{"compound": "AlP", "space_group": "P-6m2", "method": "MS2", "DOS near E_F (about ±0.2 eV) [states/eV per atom]": 0.281, "mean carrier speed at the Fermi energy [10⁵ m/s]": 11.86}
{"compound": "La2GaAlO6", "space_group": "C2/m", "system": "+1% biaxial strain in the (001) plane", "method": "DFT-LDA", "average electron effective mass [m_e]": 0.67}
{"compound": "ZrHfPb2O6", "space_group": "P4/mmm", "method": "LAK", "computed bandgap energy [eV]": 3.11}
{"compound": "HfSSe", "space_group": "P3m1", "system": "ε_biax = -1% in the (0001) plane", "method": "MS2", "computed direct gap E_g,dir [eV]": 1.662}
{"compound": "Al4Se3S", "space_group": "P3m1", "system": "uniaxial strain ε = +1% along [11-20]", "method": "PET-OMAD-S+D3(BJ) (machine-learned potential)", "strain energy per atom [meV/atom]": 0.428, "uniaxial stress (tension positive) [GPa]": 0.691}
{"compound": "MoWO6", "space_group": "Amm2", "system": "P = 1.5 GPa", "method": "GGA-PBEsol", "computed bandgap energy [eV]": 1.33}
{"compound": "In7Cu2Ag2Au", "space_group": "P2", "system": "(001) in-plane biaxial strain of -3%, no out-of-plane cell relaxation", "method": "WC", "computed bandgap energy [eV]": 0.00}
{"compound": "ZrS2", "space_group": "Fm-3m", "method": "GFN1-xTB (tight binding)", "DOS near E_F (about ±0.2 eV) [states/eV per atom]": 0.646, "mean carrier speed at the Fermi energy [10⁵ m/s]": 1.246, "Voigt–Reuss–Hill shear modulus [GPa]": 29.05, "aggregate Young's modulus Y (VRH) [GPa]": 77.74, "c11 [GPa]": 149.1, "c12 [GPa]": 45.38}